formula, symmetry, case, theory, remark, result
ditantalum nitride, P-31m, "O at a vacancy trap on the Ta sublattice, 5 Ta and 2 N around the O atom, energy to form the vacancy counted, O2 gas as the O source, removed Ta placed in a pure Ta reservoir", r2SCAN+rVV10 on rescaled r2SCAN geometries, not checked against measurements, solution energy (without zero-point energy) -0.81 eV; solution energy (with zero-point energy from r2SCAN) -0.77 eV
bare Mo(110), -, "surface Mo atom (bonded to 10 Mo, and to Cl of the adsorbate; level with the adsorbate-free surface's top heavy atom; one of 8 alike) beside the adsorbed product of the step MoCl3* → MoCl2* + Cl* (earlier: MoCl5 dissociates at its bond to Cl, then the fragment gives Cl to the face), coverage 0.89 per nm²", RPBE ΔSCF on r2SCAN+rVV10 geometries, "its lab check passed, but had no case like this; the product may have lower forms", "core-level Mo 3d5/2 binding energy (from the Fermi level, calibrated to one measured line) 227.73 eV; core-level Mo 3d5/2 binding-energy shift (relative to the substrate's own line) -0.17 eV"
Ta at the (11-23)[1-100] symmetric tilt grain boundary of hcp Ru, -, solute concentration at the boundary of 1 atom/0.83 nm², RPBE, only its sign in r2SCAN was checked against measurements, Rice-Wang change in the work of separation per solute atom (negative if embrittling) (solute left where the cleavage finds it) 0.62 eV
beryllium–xenon neutral-atom pair in isolation, -, "lowest-energy state found, zero impact parameter, as a function of c.m. collision energy", scalar-relativistic ωB97M-V, not checked against measurements, distance of closest approach (at 1 eV) 2.424 Å; distance of closest approach (at 3 eV) 1.951 Å; distance of closest approach (at 10 eV) 1.528 Å; distance of closest approach (at 30 eV) 1.204 Å; distance of closest approach (at 100 eV) 0.859 Å; distance of closest approach (at 300 eV) 0.605 Å
the fcc Cu(111) / 7 atomic planes of Ta-terminated rock-salt TaN(111) / 4 atomic planes of hcp Ru(0001) / fcc Cu(111) junction, -, "listed from the bottom up, matched at 13:9:12:13 surface cells, strained by up to 1.6%, each crystal's close-packed rows turned from the last one's by 14° then 30° then 16°, the two leads aligned", DFT-r2SCAN, an idealized interface; a lower structure may exist, interlayer spacing (between the lower Cu and the TaN) 2.20 Å; shortest Cu-N distance (between the lower Cu and the TaN) 3.46 Å; shortest Cu-Ta distance (between the lower Cu and the TaN) 2.47 Å
the gas-phase abstraction Al(CH3)2Cl + H → Al(CH2)(CH3)Cl + H2, -, -, transition-state theory with Eckart tunneling on PBE0-D3(BJ)//ωB97X-D3(BJ), -, "log10 of the rate constant in cm³ molecule⁻¹ s⁻¹ (100 °C, high-pressure limit) -13.2; log10 of the rate constant in cm³ molecule⁻¹ s⁻¹ (200 °C, high-pressure limit) -12.7; log10 of the rate constant in cm³ molecule⁻¹ s⁻¹ (300 °C, high-pressure limit) -12.3; log10 of the rate constant in cm³ molecule⁻¹ s⁻¹ (400 °C, high-pressure limit) -12.0"
surface reaction HI* + Cl* → HCl* + I* on the Cu(111) surface, -, -, rev-vdW-DF2, "this method missed its lab check; no saddle, as the path falls straight to the products; the top lies below the separated reactants or products", energy of the proposed path's top above the separately adsorbed reactants -0.11 eV
monoclinic hafnium oxide, -, "hafnium-site aluminum, charge -1, C1 symmetry, atom: the defect's Al, with 6 O as neighbours", RPBE at r2SCAN's lattice, -, "single-atom (Einstein) wavenumber (stiffest axis, with all other atoms held) 391 cm-1"
α-quartz germanium dioxide, P3121, "vacancy–fluorine complex (V(Ge)–F(O)), lowest-energy configuration for each charge state", DFT-r2SCAN, the supercell may bias an open shell's anisotropy; not checked against measurements, lowest principal value of the elastic dipole (positive if it expands the crystal) (charge 0) -10.1 eV; middle principal value of the elastic dipole (positive if it expands the crystal) (charge 0) -2.2 eV; highest principal value of the elastic dipole (positive if it expands the crystal) (charge 0) 4.3 eV
Ruddlesden–Popper (RP) compound Sr2TiO4, -, "(001) film clamped to the lattice of SrVO3, space group I4/mmm, the ideal Ruddlesden-Popper cell's axes a ≤ b", r2SCAN+rVV10, not checked against measurements, lattice constant a 3.818 Å; lattice constant b 3.818 Å; lattice constant c 12.681 Å; volume per formula unit 92.44 Å³; mean bond angle at the anions that join octahedra 180.0 degrees
hydrogen interstitial near the heterointerface of an amorphous HfO2 film on amorphous InGa3Zn2O8, -, "6.0 Å inside a-HfO2 from interface 2, coordinated by 1 O (q = +1) or 2 Hf (q = -1)", HISS, one site in one model; a metastable level in HSE06; the same calculation in HSE06 missed its lab check, transition level above valence band of amorphous InGa3Zn2O8 (0/-1) 2.19 eV
gaseous P(tBu)Cl2, -, name: (tert-butyl)dichlorophosphine, binary-encounter-Bethe (BEB) theory on Hartree-Fock orbitals with an ωB97M-V threshold, not checked against measurements, "electron-impact ionization rate coefficient (Maxwellian electrons, kT = 2 eV) 3.8e-16 m³/s; electron-impact ionization rate coefficient (Maxwellian electrons, kT = 3 eV) 3.3e-15 m³/s; electron-impact ionization rate coefficient (Maxwellian electrons, kT = 5 eV) 2.3e-14 m³/s; electron-impact ionization rate coefficient (Maxwellian electrons, kT = 10 eV) 1.3e-13 m³/s"
gaseous In2(C2H7N2)2(Me)4 in the saturated vapor over solid In2(C2H7N2)2(Me)4 (C2H7N2 has SMILES CN(C)[NH-]), -, "molecular crystal (hypothetical), prototype: Ga analogue, space group: P-1, f.u. per primitive cell: 1", rev-vdW-DF2, "this method missed its lab check on differences between like compounds; melting and decomposition are ignored; this method overstates metal-organics' vapor pressures, on average over tenfold; the real compound may be bridged, and far less volatile; this functional's sublimation energies depend on the pseudopotentials", mole fraction (at the temperature where the vapor pressure is 1 Torr) 1
adsorbate-free Cu2O(111), -, "ordered monolayer of the sulfonic acid C10H5F17O3S (R-SO3H → RSO3* + H*, R = 1H,1H,2H,2H-perfluorodecyl, H* on a surface anion), molecules packed at 3.23 per nm², 1 to a cell", rev-vdW-DF2, a non-stoichiometric surface may be more stable; includes a rearrangement of the surface, number of gauche bonds in the tails 0 per cell; mean number of bonds to the surface 1 per molecule; bond length from the molecule's O to the surface's Cu 1.87 Å
"PhSH adsorbed on Si0.5Ge0.5(100)-(2×1), with one H on each dimer atom", -, "undissociated, 0.82 molecules/nm²", ωB97M-V//r2SCAN+rVV10, not checked against measurements; one random arrangement of the alloy, adsorption energy (negative if bound) -0.52 eV
gas-phase proton-transfer reaction RhCl3 + HCOOH → Rh(HCOO)Cl2 + HCl, -, -, ωB97X-D3(BJ), a ground state's spin is unsure, reaction entropy at 298 K and 1 bar -21.1 J/(mol K); zero-point contribution to the reaction enthalpy -11.3 kJ/mol